Relaxed structures from a DFT study of a regular Al-O bond near the interface of Al2SiO5 on GaN(0001)

They can include metastable forms and reference structures, such as a clean host or a free molecule. Learned potentials proposed many of the starting structures, and made any amorphous part.

A reaction's end (Al30Ga75H6N75O76Si15), relaxed in r2SCAN:
277
Lattice="11.4785 0 0 -0.4415 11.47 0 0.5053 -0.5656 23.5528" pbc="T T T"
N 3.579 0.92 0.03
N 7.225 8.594 0.039
N 0.989 10.132 0.034
N 0.458 1.66 0.064
N 2.681 3.961 0.083
N 8.059 5.55 0.08
N 10.276 7.844 0.064
N 9.372 10.868 0.079
Ga 8.45 0.721 0.504
Ga 5.377 1.489 0.5
Ga 7.555 3.73 0.548
Ga 3.626 7.523 0.534
Ga 10.673 3.005 0.641
Ga 4.492 4.511 0.583
Ga 1.404 5.295 0.624
Ga 9.864 6.001 0.607
Ga 6.678 6.819 0.621
Ga 5.839 9.824 0.56
Ga 2.812 10.549 0.585
Ga 2.235 2.191 0.69
Ga 0.582 8.327 0.653
Ga 8.924 9.076 0.718
Ga -0.338 11.374 0.716
N 8.464 0.695 2.484
N 5.391 1.452 2.482
N 7.588 3.747 2.516
N 3.61 7.567 2.532
N 5.84 9.888 2.525
N 2.753 10.626 2.549
N 2.287 2.2 2.615
N 10.681 2.987 2.589
N 4.501 4.506 2.555
N 1.42 5.303 2.578
N 9.818 6.046 2.565
N 6.712 6.816 2.58
N 0.557 8.341 2.586
N 8.939 9.106 2.635
N -0.351 11.385 2.632
Ga 6.708 0.193 3.171
Ga 3.639 0.933 3.195
Ga 0.521 1.71 3.244
Ga 8.902 2.477 3.173
Ga 5.825 3.238 3.166
Ga 2.743 4.007 3.195
Ga 11.136 4.775 3.208
Ga 8.037 5.534 3.176
Ga 4.937 6.296 3.174
Ga 1.878 7.07 3.229
Ga 10.268 7.824 3.225
Ga 7.147 8.601 3.2
Ga 4.074 9.348 3.172
Ga 1.001 10.124 3.231
Ga 9.344 10.905 3.22
N 6.716 0.2 5.135
N 8.919 2.483 5.131
N 5.828 3.253 5.129
N 8.042 5.543 5.134
N 4.941 6.313 5.136
N 4.07 9.375 5.137
N 3.631 0.954 5.155
N 0.535 1.716 5.19
N 2.741 4.011 5.155
N 11.14 4.777 5.154
N 1.866 7.083 5.175
N 10.264 7.847 5.173
N 7.149 8.615 5.152
N 0.988 10.143 5.178
N 9.362 10.912 5.165
Ga 11.572 -0.069 5.821
Ga 8.48 0.71 5.792
Ga 5.392 1.476 5.781
Ga 2.307 2.231 5.806
Ga 10.684 2.997 5.784
Ga 7.595 3.759 5.766
Ga 4.505 4.535 5.779
Ga 1.427 5.293 5.79
Ga 9.812 6.052 5.768
Ga 6.708 6.822 5.763
Ga 3.638 7.597 5.791
Ga 0.554 8.365 5.819
Ga 8.918 9.12 5.782
Ga 5.824 9.886 5.793
Ga 2.755 10.643 5.814
N 8.497 0.715 7.744
N 5.39 1.494 7.734
N 10.696 3.005 7.736
N 7.602 3.765 7.723
N 4.5 4.558 7.741
N 1.43 5.308 7.737
N 9.824 6.056 7.708
N 6.71 6.831 7.713
N 3.637 7.618 7.737
N 8.923 9.126 7.731
N 11.569 -0.064 7.784
N 2.302 2.238 7.775
N 0.566 8.394 7.773
N 5.82 9.895 7.754
N 2.75 10.661 7.778
Ga 8.048 5.566 8.318
Ga 10.262 7.848 8.328
Ga 6.722 0.219 8.351
Ga 3.642 0.968 8.407
Ga 0.521 1.726 8.393
Ga 8.937 2.503 8.373
Ga 5.824 3.285 8.359
Ga 2.74 4.036 8.393
Ga 11.149 4.788 8.357
Ga 4.945 6.351 8.386
Ga 1.887 7.091 8.38
Ga 7.158 8.609 8.366
Ga 4.057 9.379 8.443
Ga 9.356 10.892 8.412
Ga 0.997 10.179 8.46
N 10.287 7.834 10.246
N 6.734 0.243 10.285
N 8.952 2.52 10.337
N 5.817 3.322 10.316
N 11.169 4.784 10.312
N 8.067 5.584 10.251
N 4.937 6.395 10.34
N 1.892 7.099 10.312
N 7.158 8.605 10.31
N 3.657 0.986 10.371
N 0.496 1.721 10.356
N 2.731 4.046 10.363
N 4.05 9.387 10.413
N 9.33 10.879 10.385
N 1.004 10.226 10.48
Ga 8.474 0.734 10.95
Ga 5.445 1.508 10.927
Ga 2.264 2.232 10.923
Ga 7.605 3.825 10.861
Ga 4.516 4.642 10.94
Ga 9.837 6.075 10.854
Ga 6.725 6.826 10.931
Ga 0.552 8.371 10.875
Ga 5.855 9.908 10.905
Ga 10.704 3.035 10.986
Ga 1.432 5.35 10.955
Ga 8.933 9.044 10.995
Ga 11.495 -0.041 11.056
Ga 3.602 7.617 11.141
Ga 2.82 10.697 11.131
H 3.952 2.759 12.052
H 3.9 3.406 12.491
H 9.111 8.698 12.475
O 7.591 3.809 12.711
O 9.816 5.659 12.694
O 6.857 6.413 12.717
O 0.619 8.223 12.661
O 5.886 10.15 12.664
O 8.385 1.03 12.822
O 5.587 1.677 12.827
O 2.154 1.865 12.787
O 4.228 4.828 12.819
O 11.066 0.319 12.917
O 11.116 3.148 12.899
O 1.235 5.446 12.87
O 3.385 7.48 12.948
O 3.297 11.083 12.966
Al 7.19 2.224 13.427
Al 3.881 1.724 13.525
Al 11.174 4.833 13.489
Al 8.222 5.409 13.505
Al 0.551 1.721 13.567
Al 9.5 0.101 13.89
Al 2.263 6.546 13.858
O 8.117 10.022 14.004
Si 0.517 8.752 14.145
Si 6.436 9.984 14.13
Si 4.395 4.731 14.425
Al 6.419 6.987 14.376
O 1.452 10.048 14.393
Si 2.868 10.792 14.521
O 8.201 7.003 14.631
O 10.52 8.96 14.638
O 4.189 3.132 14.816
O 5.974 8.576 14.757
O 8.752 4.458 14.887
Al 8.862 8.61 14.881
O 3.37 0.9 14.993
O 5.659 5.532 14.96
O 1.139 7.45 14.996
O 7.25 2.328 15.101
O 3.038 5.428 15.12
O 6.466 -0.336 15.153
O 0.741 1.663 15.238
O 11.185 5.215 15.267
O 9.7 0.678 15.468
O 3.601 10.22 15.905
Si 9.759 4.729 16.043
Al 0.1 6.731 16.41
O 8.586 9.175 16.449
Al 3.762 2.207 16.507
Si 6.769 2.387 16.579
Al 1.13 0.897 16.678
Al 5.251 11.019 16.692
O 5.407 1.448 16.793
O 10.066 3.349 16.897
Al 2.744 4.954 16.939
O 0.828 10.618 16.869
Al 9.523 1.296 17.015
O 1.637 3.532 16.991
O 9.707 6.087 16.978
O 6.664 3.834 17.225
O 11.194 8.159 17.349
O 2.746 1.008 17.427
O 1.476 6.174 17.379
O 4.037 3.771 17.507
Al 2.695 10.655 17.467
O 7.824 1.551 17.565
O 3.893 6.565 17.679
O 6.711 6.756 17.737
Al 11.642 3.254 17.783
O 6.551 10.093 17.784
O 11.291 1.381 17.936
Si 0.428 9.428 17.928
Si 8.163 9.66 17.866
Al 8.425 6.711 18.234
O 2.054 9.045 18.181
O 9.391 -0.335 18.251
O 4.259 10.8 18.253
Al 2.422 7.3 18.418
Al 5.515 4.004 18.521
Si 5.31 6.848 18.514
O 8.452 8.409 18.863
Al 5.462 10.015 19.244
O 11.282 10.176 19.184
Al 10.759 0.107 19.282
O 11.279 4.111 19.252
O 8.786 5.308 19.302
O 4.966 8.26 19.274
Al 7.521 1.701 19.406
O 9.132 2.545 19.512
O 5.337 5.503 19.508
O 6.154 2.768 19.617
Si 9.707 4.095 19.722
O 7.111 0.039 19.974
O 2.059 6.947 20.025
O 10.663 0.875 20.921
O 5.361 9.984 21.093
O 1.734 -0.377 21.298
O 1.39 2.555 21.304
O 10.071 3.822 21.346
O 2.312 4.708 21.289
O 9.386 7.267 21.307
O 6.351 7.449 21.331
O 7.623 1.941 21.356
O 4.581 2.581 21.419
O 0.219 8.646 21.449
O 2.92 9.031 21.352
O 8.045 9.823 21.357
Al 9.404 2.129 21.54
Si 6.208 2.905 21.512
Al 0.438 4.222 21.546
O 6.677 4.444 21.484
Al 5.647 5.836 21.49
O 0.298 6.027 21.475
Si 2.393 6.338 21.475
O 4.035 6.653 21.485
Al 4.595 8.405 21.527
Si 6.761 10.775 21.491
Al 7.923 8.102 21.689
Al 0.815 0.979 21.765
Al 3.025 3.19 21.791
Si 1.513 9.585 21.81
Si 10.871 7.31 21.862
H 4.037 0.364 22.562
H 8.532 4.995 22.612
H 9.877 10.226 22.613
N 7.172 -0.355 23.259
N 9.449 1.925 23.435
N 6.295 2.684 23.423
N 2.306 6.516 23.362
N 11.682 4.167 23.505
N 5.461 5.704 23.522
N 4.621 8.724 23.49

A reaction's end (Al30Ga75H6N75O76Si15), relaxed in r2SCAN:
277
Lattice="11.4785 0 0 -0.4415 11.47 0 0.5053 -0.5656 23.5528" pbc="T T T"
N 3.587 0.921 0.028
N 7.237 8.602 0.041
N 0.996 10.133 0.037
N 0.467 1.661 0.061
N 2.693 3.961 0.086
N 8.073 5.551 0.077
N 10.282 7.844 0.062
N 9.382 10.869 0.075
Ga 8.458 0.722 0.499
Ga 5.384 1.491 0.497
Ga 7.569 3.732 0.549
Ga 3.638 7.531 0.536
Ga 10.685 3.002 0.647
Ga 4.505 4.513 0.582
Ga 1.416 5.293 0.63
Ga 9.875 6.002 0.609
Ga 6.694 6.824 0.623
Ga 5.848 9.829 0.561
Ga 2.819 10.551 0.589
Ga 2.243 2.189 0.689
Ga 0.586 8.328 0.655
Ga 8.935 9.078 0.721
Ga -0.331 11.376 0.716
N 8.472 0.686 2.48
N 5.397 1.443 2.477
N 7.598 3.739 2.515
N 3.617 7.559 2.532
N 5.848 9.878 2.526
N 2.293 2.19 2.613
N 10.69 2.978 2.593
N 4.51 4.497 2.552
N 1.428 5.293 2.581
N 9.826 6.037 2.567
N 6.723 6.808 2.58
N 0.564 8.33 2.587
N 8.948 9.098 2.636
N 2.759 10.615 2.551
N -0.344 11.375 2.633
Ga 6.716 0.184 3.167
Ga 3.646 0.922 3.194
Ga 0.529 1.698 3.248
Ga 8.91 2.466 3.172
Ga 5.833 3.227 3.161
Ga 2.751 3.995 3.193
Ga 11.143 4.766 3.213
Ga 8.046 5.524 3.18
Ga 4.947 6.286 3.171
Ga 1.886 7.06 3.232
Ga 10.275 7.814 3.229
Ga 7.157 8.591 3.204
Ga 4.081 9.338 3.174
Ga 1.006 10.113 3.233
Ga 9.351 10.895 3.223
N 6.722 0.182 5.129
N 8.925 2.463 5.129
N 5.835 3.231 5.12
N 8.05 5.525 5.138
N 4.949 6.29 5.13
N 4.074 9.35 5.139
N 3.633 0.93 5.153
N 0.54 1.694 5.193
N 2.745 3.989 5.152
N 11.146 4.76 5.159
N 1.872 7.062 5.178
N 10.271 7.829 5.175
N 7.159 8.593 5.156
N 0.991 10.12 5.181
N 9.367 10.889 5.169
Ga 11.576 -0.091 5.827
Ga 8.484 0.689 5.79
Ga 5.395 1.455 5.774
Ga 2.313 2.209 5.808
Ga 10.689 2.977 5.784
Ga 7.599 3.737 5.763
Ga 4.512 4.509 5.769
Ga 1.434 5.271 5.794
Ga 9.82 6.037 5.775
Ga 6.711 6.799 5.765
Ga 3.647 7.568 5.794
Ga 0.558 8.342 5.825
Ga 8.927 9.098 5.793
Ga 5.831 9.866 5.787
Ga 2.758 10.618 5.815
N 8.498 0.688 7.74
N 5.385 1.464 7.722
N 10.697 2.978 7.734
N 7.602 3.734 7.717
N 4.503 4.512 7.723
N 1.438 5.277 7.742
N 9.833 6.04 7.718
N 6.706 6.798 7.717
N 3.649 7.567 7.741
N 8.933 9.092 7.747
N 5.827 9.87 7.742
N 11.568 -0.096 7.792
N 2.307 2.205 7.777
N 0.57 8.36 7.779
N 2.75 10.616 7.78
Ga 6.717 0.198 8.341
Ga 8.054 5.535 8.306
Ga 3.644 0.923 8.402
Ga 0.523 1.697 8.388
Ga 8.937 2.475 8.37
Ga 5.823 3.25 8.36
Ga 2.754 4.005 8.391
Ga 11.153 4.761 8.354
Ga 4.946 6.282 8.397
Ga 1.892 7.062 8.386
Ga 10.277 7.824 8.365
Ga 7.156 8.581 8.358
Ga 4.07 9.331 8.428
Ga 9.35 10.867 8.42
Ga 0.993 10.14 8.47
N 8.077 5.55 10.233
N 6.712 0.229 10.266
N 8.949 2.492 10.331
N 5.814 3.268 10.308
N 11.169 4.757 10.305
N 1.902 7.064 10.319
N 10.313 7.813 10.306
N 7.146 8.57 10.299
N 3.644 0.917 10.367
N 0.502 1.693 10.351
N 2.74 4.005 10.365
N 4.94 6.261 10.357
N 4.069 9.308 10.384
N 9.307 10.856 10.399
N 0.983 10.176 10.486
Ga 7.6 3.796 10.85
Ga 5.404 1.468 10.933
Ga 2.289 2.197 10.877
Ga 1.433 5.311 10.948
Ga 9.833 6.039 10.857
Ga 6.721 6.78 10.886
Ga 0.588 8.329 10.949
Ga 5.848 9.886 10.894
Ga 11.484 -0.064 11.041
Ga 8.44 0.716 10.956
Ga 10.7 3.007 10.973
Ga 4.5 4.51 11.043
Ga 8.912 9.018 11.006
Ga 3.646 7.53 11.108
Ga 2.817 10.604 11.122
H 9.023 8.652 12.484
O 6.001 10.337 12.607
O 2.249 2.027 12.735
O 7.572 3.833 12.699
O 9.795 5.661 12.702
O 6.85 6.416 12.672
O 8.339 1.085 12.823
O 5.452 1.823 12.796
O 1.176 5.52 12.842
O 0.993 8.228 12.759
O 11.074 0.371 12.889
O 11.111 3.156 12.872
O 4.146 4.175 12.92
O 3.59 7.101 12.891
O 3.306 10.529 12.896
Al 7.111 2.264 13.408
Al 0.617 1.761 13.51
Al 11.159 4.837 13.488
Al 8.192 5.428 13.505
Al 3.873 2.251 13.602
Al 2.17 6.697 13.789
Al 9.498 0.186 13.877
O 8.137 10.093 14.004
Si 6.451 10.081 14.095
H 1.654 3.844 14.188
Si 0.566 8.853 14.191
Al 6.37 7.057 14.277
Si 2.875 10.842 14.402
Si 4.302 4.786 14.452
O 10.505 8.916 14.471
O 1.346 10.236 14.461
O 8.145 7.05 14.608
O 5.942 8.655 14.637
O 3.472 0.944 14.71
H 1.425 3.555 14.833
O 5.601 5.6 14.836
Al 8.848 8.646 14.844
O 8.725 4.488 14.897
O 7.104 2.409 15.079
O 4.118 3.273 15.138
O 2.992 5.562 15.11
O 1.165 7.566 15.085
O 6.474 -0.275 15.154
O 0.739 1.599 15.183
O 11.158 5.293 15.261
O 9.668 0.766 15.457
O 3.559 10.295 15.853
Si 9.743 4.778 16.039
Al 0.1 6.77 16.43
O 8.634 9.239 16.419
Al 1.074 0.828 16.62
Si 6.685 2.445 16.577
Al 5.627 -0.385 16.653
Al 3.68 2.359 16.715
O 5.331 1.508 16.846
O 10.101 3.387 16.86
O 1.716 3.532 16.943
O 0.777 10.583 16.908
Al 9.491 1.365 17.01
Al 2.773 5.037 16.964
O 9.678 6.123 16.979
O 6.588 3.895 17.225
O 2.701 0.991 17.331
O 1.461 6.186 17.416
O 11.159 8.158 17.406
Al 2.663 10.639 17.411
O 7.784 1.621 17.533
Al 11.689 3.26 17.729
O 3.982 3.855 17.742
O 3.89 6.6 17.698
O 6.707 6.784 17.74
Si 8.149 9.703 17.829
O 6.534 10.129 17.752
O 11.299 1.4 17.898
Si 0.396 9.422 17.993
O 9.366 -0.277 18.231
Al 8.424 6.739 18.241
O 2.031 9.053 18.212
O 4.22 10.806 18.223
Si 5.316 6.892 18.528
Al 2.413 7.32 18.451
Al 5.535 4.066 18.596
O 8.438 8.452 18.828
O 11.305 4.113 19.194
Al 5.45 10.058 19.22
O 11.234 10.192 19.225
Al 10.74 0.147 19.265
O 8.808 5.314 19.292
O 4.963 8.3 19.28
Al 7.535 1.724 19.389
O 9.156 2.547 19.461
O 6.188 2.805 19.639
O 5.37 5.572 19.551
Si 9.742 4.095 19.684
O 7.099 0.069 19.959
O 2.064 6.953 20.054
O 10.674 0.897 20.913
O 5.356 10.018 21.083
O 1.744 -0.375 21.3
O 7.655 1.96 21.347
O 1.41 2.561 21.304
O 10.104 3.813 21.31
O 2.326 4.718 21.306
O 9.389 7.299 21.296
O 6.358 7.484 21.339
O 8.045 9.851 21.345
O 4.603 2.601 21.418
O 2.93 9.042 21.357
Al 9.427 2.137 21.544
Si 6.234 2.924 21.516
O 6.695 4.466 21.498
Al 5.669 5.864 21.505
O 0.278 6.017 21.47
Si 2.42 6.346 21.496
O 4.052 6.674 21.502
Al 4.608 8.43 21.523
O 0.235 8.642 21.45
Si 6.759 10.799 21.479
Al 0.454 4.227 21.563
Al 7.931 8.132 21.693
Al 0.827 0.985 21.76
Al 3.044 3.197 21.793
Si 1.521 9.588 21.814
Si 10.874 7.311 21.858
H 4.043 0.358 22.56
H 8.541 4.997 22.609
H 9.89 10.226 22.609
N 7.179 -0.346 23.254
N 9.463 1.929 23.436
N 6.311 2.687 23.42
N 2.314 6.518 23.369
N 11.692 4.166 23.511
N 5.474 5.711 23.528
N 4.63 8.733 23.491

A reaction's end (Al30Ga75H6N75O76Si15), relaxed in r2SCAN:
277
Lattice="11.4785 0 0 -0.4415 11.47 0 0.5053 -0.5656 23.5528" pbc="T T T"
N 3.591 0.914 0.025
N 7.239 8.601 0.034
N 0.999 10.126 0.033
N 0.471 1.654 0.054
N 2.698 3.953 0.087
N 8.078 5.547 0.07
N 10.285 7.84 0.058
N 9.385 10.865 0.07
Ga 8.461 0.716 0.495
Ga 5.387 1.486 0.496
Ga 7.572 3.728 0.543
Ga 3.645 7.526 0.536
Ga 10.687 2.993 0.642
Ga 4.511 4.507 0.58
Ga 1.42 5.284 0.63
Ga 9.88 5.999 0.603
Ga 6.701 6.823 0.617
Ga 0.587 8.324 0.65
Ga 5.851 9.826 0.556
Ga 2.824 10.543 0.58
Ga 2.247 2.181 0.685
Ga 8.938 9.075 0.712
Ga -0.326 11.369 0.709
N 8.479 0.683 2.476
N 5.404 1.442 2.475
N 7.604 3.739 2.51
N 4.518 4.497 2.55
N 3.625 7.559 2.532
N 5.854 9.877 2.522
N 2.766 10.614 2.545
N 2.301 2.188 2.609
N 10.697 2.975 2.587
N 1.435 5.293 2.58
N 9.834 6.038 2.561
N 6.73 6.811 2.575
N 0.57 8.33 2.582
N 8.954 9.097 2.629
N -0.337 11.373 2.626
Ga 6.723 0.183 3.162
Ga 3.653 0.919 3.187
Ga 0.535 1.695 3.239
Ga 8.916 2.465 3.163
Ga 5.84 3.227 3.155
Ga 2.759 3.994 3.186
Ga 11.149 4.765 3.204
Ga 8.054 5.526 3.168
Ga 4.956 6.288 3.166
Ga 1.892 7.062 3.227
Ga 10.282 7.816 3.221
Ga 7.165 8.593 3.199
Ga 4.088 9.34 3.17
Ga 1.014 10.112 3.228
Ga 9.359 10.893 3.216
N 6.731 0.183 5.123
N 3.644 0.931 5.146
N 8.933 2.464 5.119
N 5.844 3.235 5.116
N 2.757 3.994 5.145
N 11.156 4.764 5.149
N 8.06 5.532 5.125
N 4.961 6.298 5.129
N 4.084 9.359 5.136
N 0.55 1.694 5.182
N 1.881 7.072 5.173
N 10.281 7.837 5.168
N 7.17 8.601 5.154
N 1.002 10.124 5.175
N 9.377 10.891 5.161
Ga 7.612 3.746 5.745
Ga 11.586 -0.091 5.82
Ga 8.494 0.688 5.78
Ga 5.405 1.456 5.764
Ga 2.324 2.211 5.789
Ga 10.7 2.979 5.767
Ga 4.523 4.517 5.76
Ga 1.445 5.279 5.777
Ga 9.829 6.046 5.76
Ga 6.727 6.807 5.759
Ga 3.656 7.579 5.785
Ga 0.565 8.35 5.824
Ga 8.94 9.103 5.795
Ga 5.841 9.87 5.786
Ga 2.766 10.622 5.816
N 8.508 0.684 7.726
N 5.397 1.469 7.714
N 10.712 2.981 7.713
N 7.619 3.752 7.696
N 4.52 4.529 7.723
N 1.454 5.293 7.725
N 9.846 6.055 7.697
N 6.731 6.811 7.712
N 3.66 7.588 7.734
N 5.837 9.877 7.744
N 11.581 -0.095 7.781
N 2.323 2.212 7.754
N 0.579 8.372 7.78
N 8.95 9.1 7.751
N 2.756 10.627 7.785
Ga 6.73 0.204 8.341
Ga 8.944 2.475 8.332
Ga 5.85 3.254 8.323
Ga 11.16 4.773 8.318
Ga 8.081 5.547 8.307
Ga 3.653 0.936 8.397
Ga 0.542 1.697 8.368
Ga 2.757 4.008 8.354
Ga 4.969 6.315 8.368
Ga 1.905 7.08 8.374
Ga 10.289 7.826 8.376
Ga 7.174 8.595 8.362
Ga 4.08 9.35 8.434
Ga 9.368 10.876 8.427
Ga 0.999 10.151 8.487
N 8.118 5.563 10.236
N 6.716 0.243 10.268
N 0.533 1.695 10.313
N 8.941 2.489 10.273
N 5.848 3.278 10.283
N 2.753 4.015 10.341
N 11.183 4.765 10.25
N 4.97 6.31 10.338
N 1.921 7.086 10.311
N 10.329 7.811 10.318
N 7.164 8.588 10.304
N 3.652 0.939 10.366
N 4.078 9.334 10.396
N 9.329 10.871 10.403
N 0.991 10.19 10.516
Ga 7.639 3.807 10.836
Ga 8.454 0.729 10.948
Ga 5.409 1.486 10.924
Ga 2.291 2.204 10.889
Ga 10.695 2.999 10.884
Ga 4.534 4.539 10.853
Ga 1.421 5.33 10.884
Ga 9.883 6.028 10.914
Ga 6.765 6.793 10.889
Ga 5.864 9.9 10.904
Ga 0.597 8.341 10.959
Ga 8.937 9.034 11.011
Ga 11.496 -0.022 11.099
Ga 3.658 7.559 11.114
Ga 2.824 10.63 11.133
H 9.035 8.663 12.49
O 5.975 10.347 12.622
O 10.978 3.107 12.7
O 7.608 3.846 12.68
O 9.942 5.612 12.748
O 6.918 6.402 12.667
O 8.32 1.095 12.807
O 5.423 1.928 12.785
O 2.289 2.107 12.765
H 2.985 4.54 12.781
O 1.331 5.437 12.807
O 0.961 8.152 12.789
O 11.093 0.436 12.902
O 3.964 4.419 12.881
O 3.579 7.208 12.912
O 3.307 10.701 12.92
Al 7.13 2.298 13.403
Al 8.309 5.431 13.494
Al 0.614 1.994 13.622
Al 11.35 4.649 13.574
Al 3.863 2.089 13.659
Al 2.137 6.762 13.757
Al 9.529 0.227 13.858
O 8.145 10.125 14.003
Si 6.462 10.087 14.1
Si 0.547 8.829 14.215
Al 6.433 7.037 14.268
H 0.898 3.582 14.393
O 1.369 10.179 14.45
Si 4.273 4.812 14.54
O 10.497 8.945 14.489
Si 2.862 10.82 14.455
O 8.2 7.049 14.6
O 6.003 8.636 14.624
O 5.599 5.596 14.81
O 3.445 0.916 14.85
O 8.673 4.478 14.925
Al 8.841 8.67 14.85
O 7.026 2.404 15.068
O 4.109 3.257 15.063
O 2.951 5.551 15.145
O 1.161 7.561 15.116
O 6.435 -0.294 15.165
O 0.745 1.386 15.193
O 11.095 5.379 15.301
O 9.591 0.826 15.437
O 3.548 10.244 15.887
Si 9.701 4.8 16.052
O 8.623 9.243 16.43
Al 0.082 6.755 16.451
Si 6.64 2.433 16.576
Al 1.05 0.756 16.678
Al 3.596 2.314 16.71
Al 5.168 11.068 16.676
O 10.085 3.379 16.837
O 5.285 1.498 16.854
O 1.727 3.457 16.924
O 0.772 10.51 16.917
Al 9.466 1.411 16.995
Al 2.724 4.998 16.981
O 9.598 6.104 17.032
O 6.557 3.887 17.218
O 2.667 0.939 17.409
O 1.43 6.145 17.448
O 7.749 1.616 17.525
O 11.137 8.116 17.457
Al 2.649 10.595 17.454
Al 11.675 3.236 17.69
O 3.965 3.836 17.709
O 3.863 6.586 17.716
O 6.672 6.765 17.762
Si 8.127 9.695 17.841
O 6.509 10.11 17.758
O 11.265 1.38 17.901
Si 0.375 9.386 18.029
O 9.327 -0.287 18.247
O 4.207 10.785 18.248
Al 8.385 6.715 18.279
O 2.011 9.02 18.264
Si 5.285 6.874 18.55
Al 2.387 7.286 18.474
Al 5.509 4.048 18.591
O 8.399 8.44 18.842
O 11.288 4.099 19.15
Al 5.441 10.042 19.235
O 11.205 10.187 19.235
Al 10.702 0.138 19.266
O 8.779 5.294 19.339
O 4.943 8.282 19.312
Al 7.523 1.713 19.38
O 9.147 2.529 19.446
O 6.179 2.798 19.639
O 5.337 5.544 19.563
Si 9.738 4.078 19.675
O 7.08 0.063 19.96
O 2.057 6.933 20.081
O 10.667 0.883 20.917
O 5.36 10.006 21.095
O 1.744 -0.386 21.294
O 7.653 1.948 21.343
O 1.409 2.551 21.302
O 10.119 3.784 21.297
O 2.326 4.706 21.319
O 9.39 7.306 21.291
O 6.365 7.468 21.334
O 8.047 9.856 21.344
O 4.602 2.583 21.421
O 0.244 8.626 21.444
O 2.936 9.033 21.358
Al 9.425 2.122 21.543
Si 6.232 2.912 21.512
O 6.696 4.452 21.502
Al 5.674 5.85 21.508
O 0.252 5.993 21.469
Si 2.435 6.331 21.514
O 4.06 6.661 21.514
Al 4.613 8.417 21.513
Si 6.758 10.799 21.48
Al 0.453 4.213 21.574
Al 7.931 8.135 21.683
Al 0.826 0.973 21.751
Al 3.044 3.182 21.795
Si 1.525 9.577 21.809
Si 10.873 7.3 21.851
H 4.049 0.354 22.557
H 8.546 4.994 22.602
H 9.892 10.224 22.603
N 7.181 -0.35 23.255
N 9.464 1.923 23.435
N 6.314 2.68 23.419
N 2.316 6.509 23.373
N 11.695 4.157 23.516
N 5.48 5.705 23.53
N 4.635 8.725 23.488
